Crystal	Case	Method	Remark	net impact-induced energy change after slab relaxation, counting departed species at rest and taking the unimpacted slab plus free projectile as zero [eV]
initially bare Si(100), with buckled dimers (p(2×2)), after adding 13.5 F per nm²	one impact of a neutral 35 eV Ar atom, incident along the normal, on a line that passes 0.72 Å from F 1.0 Å above the top and 1.81 Å from Si 0.2 Å below the top, slab at 0 K	r2SCAN+rVV10 on r2SCAN geometries	not checked against measurements; one trajectory, not a mean	5.89